Simulation summary

PET-OMat-S (machine-learned potential) predicts that the Th-Pt compound ThPt₅ (space group P6/mmm) has an isotropic shear modulus μ (Hill approximation) of 75.33 GPa, a Young's modulus E in the Hill approximation of 200.1 GPa, a single-crystal elastic constant C11 of 284.7 GPa, a single-crystal elastic constant C12 of 151.3 GPa, a single-crystal elastic constant C13 of 133.4 GPa and a single-crystal elastic constant C33 of 338.4 GPa. optB88-vdW gives SrBrI (space group P3m1) an isotropic shear modulus μ (Hill approximation) of 7.23 GPa, a Young's modulus E in the Hill approximation of 18.59 GPa, a single-crystal elastic constant C11 of 31.10 GPa, a single-crystal elastic constant C12 of 9.51 GPa and a single-crystal elastic constant C13 of 9.38 GPa.